At the r2SCAN+U level, CuMnAm2O6 [P21/c] shows a N(E$_F$) including spin-orbit coupling of 0.56 per eV per atom.